Computed values

With r2SCAN meta-GGA, we obtain for CuGa3P2S2 (#31) a D_calc of 4.24 g cm⁻³, an E_hull (compound itself excluded from the hull) of 49 meV atom⁻¹ and a cohesive energy E_c of 3.71 eV per atom.
With r2SCAN meta-GGA, we obtain for Ni3GaAl2 (#191) a D_calc of 6.00 g cm⁻³, a cohesive energy E_c of 4.47 eV per atom and a N(E_F) of 0.361 per eV per atom.